formula & symmetry & case & functional & V/N [Å3/atom] \\
\hline
ordered CdS₀.₅Se₀.₅ & P3m1, No. 156 & ordered, space group P3m1, 50% unlike pairs & MACE-MPA-0 (machine-learned potential) & 28.2 \\
In3P2As & Imm2 & - & GFN1-xTB (tight binding) & 27.0 \\